Formula, Symmetry, Case, Functional, Remark, "Near-Fermi-level density of states (DOS, window half-width ≈ 0.4 eV) [states/eV per atom]"
Mn2InB2, Cmmm, -, revTPSS, -, 0.647
orthorhombic ZrRuP, -, -, LAK, -, 0.500
Nb₃Mo₃Al₂C₄, P-3m1, -, DFT (LDA), -, 0.493
GaB₂As₃, P3m1, -, revTPSS, -, 0.088
RuNiAgAl₂, I4mm, "neutral Al-on-Ru antisite defect, 25 atoms/cell", DFT-PBE, -, 0.414
GeSb₂Se₄, R-3m, "neutral Ge vacancy, 28 atoms/cell", DFT (LDA), doubtful, 0.362
Ta2W2Se5Te3, P3m1, -, optB88-vdW, doubtful, 0.440
TiW₂TaSi₄, Pmm2, "substitutional Zn on the Si site (next to 6 Si, 2 Ta, 1 Ti and 3 W), 6.25% Zn-doped", DFT-PBE, -, 0.485